Computed values

| Crystal | Symmetry | System | Functional | Remark | Result |
|---|---|---|---|---|---|
| 4H-silicon carbide | #186 | P–Sc defect pair (P(Si)–Sc(Si)), 4H polytype, charge +1, spin 1/2, on the quasi-cubic site of Si and the quasi-cubic site of Si, about C1 symmetry, nucleus: C with 4 Si at 1.87 to 1.90 Å, 2.81 Å from the atom with the most spin | r2SCAN on HSE06 geometries | in a test radical the isotropic part was over 25% off the all-electron value | ¹³C isotropic hyperfine parameter a_iso 14.9 MHz; anisotropic ¹³C HFC A_aniso (A∥ = A_iso + 2A_aniso) 7.36 MHz |
| cubic diamond (carbon) | - | Ge–vacancy pair (Ge(C)–V(C)), charge 0, spin 1, about D3d symmetry, nucleus: C with 4 C at 1.51 to 1.56 Å, 1.51 Å from the atom with the most spin, mean of 12 alike | HSE06 hybrid DFT | - | ¹³C isotropic hyperfine parameter a_iso -3.73 MHz; anisotropic ¹³C HFC A_aniso (A∥ = A_iso + 2A_aniso) 0.81 MHz; net spin within the atom's Voronoi cell 0.006 electrons; s contribution to the site's PAW-sphere spin magnetisation -0.001 electrons; net p-electron spin within the atom's projector augmented-wave sphere 0.003 electrons |